{"compound": "BaCaCdPAs(100) slab", "space_group": "Cmc2₁", "system": "d_slab = 8.7 Å", "method": "BEEF-vdW", "remark": "doubtful: it includes the strain energy of another functional's geometry", "γ_surf [J m-2]": 0.82}
{"compound": "TiIrAl₂(100) slab", "space_group": "I4̄m2", "system": "d_slab = 11.7 Å", "method": "DFT-PBEsol", "γ_surf [J m-2]": 2.01}
{"compound": "Ti₂Te₃(100) slab", "space_group": "C2/m", "system": "d_slab = 18.0 Å", "method": "DFT (LDA)", "remark": "doubtful: it includes the strain energy of another functional's geometry", "γ_surf [J m-2]": 0.30}
{"compound": "D019 MoIr₃(0001) slab", "system": "d_slab = 4.4 Å", "method": "r2SCAN+SOC", "γ_surf [J m-2]": 2.60}